Formula; Space group; Method; Volume [Å3/atom]
SnSiO4; Pmn21; rigid-ion Morse (force field); 10.1